crystal; space group; theory; E_form [eV atom⁻¹]
Sr4MnCuO6; No. 12; HSE06 hybrid DFT; -2.30